Formula; System; Method; Remark; log₁₀ of the forward rate constant k_f (s⁻¹) at 200 °C; log₁₀ of the forward rate constant k_f (s⁻¹) at 300 °C; log₁₀ of the forward rate constant k_f (s⁻¹) at 400 °C
the reaction RhH(CO)4* → RhH(CO)3* + CO* on Rh(111) precovered with 9.9 H per nm²; 1.01 nm² cell; harmonic transition-state theory on rev-vdW-DF2; "this method missed its lab check on clean surfaces' barriers; an adsorbed state may be short-lived; it may split as it lands; may be too fast, as any rise to the separated fragments isn't counted"; 12.4; 12.5; 12.5